DFT results

| Formula | Symmetry | Method | Density of states N(E) averaged over approximately E_F ± 0.4 eV [states/eV per atom] | DOS spin polarization near E_F [%] | ω_max(Γ) of the simulation cell [cm^-1] | Maximum local spin moment [Bohr magnetons] |
|---|---|---|---|---|---|---|
| MnMo3S8 | R-3m | r²SCAN+rVV10 | 0.509 | 15.02 | 391.0 | 3.029 |